Computed values

Within HSE06 hybrid DFT, a Ru interstitial in monoclinic HfO₂ (charge -1, spin 1/2, about C1 symmetry, nucleus: Ru with 4 O at 2.04 to 2.28 Å and 5 Hf at 2.59 to 2.76 Å, part of the defect and with the most spin) (remark: transition-metal guests' couplings missed their lab check; this charge is never the stable one; the orbital term is left out, and may be large) is found to have a smallest-magnitude principal value of the ¹⁰¹Ru hyperfine tensor of -86.0 MHz, a principal component of the ruthenium-101 hyperfine interaction with the second-largest magnitude of -108 MHz, a ¹⁰¹Ru HFC principal value Ai (largest in magnitude) of -168 MHz and a core-polarization part of the isotropic ¹⁰¹Ru hyperfine coupling of 17.9 MHz.